Bi2Sr3BaO in I4mm was studied in r2SCAN+rVV10, where its 2p-projected electron count per O site in the occupied bands equals 5.4 and its band center ε_2p − E_VBM of occupied O states equals -3.18 eV.
Within DFT-r2SCAN, TiGd4O4Te4 in C2/m is found to have a DOS at the Fermi level (SOC included) of 0.08 per eV per atom.